DFT results

PBE run on Hf2Ta2O9 (P-1) finished: formation energy = -3.1 eV/atom
r2SCAN+D4 run on NbI4 (niobium(IV) iodide) (#36) finished: formation energy = -0.6 eV/atom; vs lab value: formation enthalpy -260 kJ/mol